Computed values

ordered In₀.₅Ga₀.₅AlO₃ in Cm, (010) in-plane biaxial strain of +0.75% by LDA => atomic volume 10.6 Å³ per atom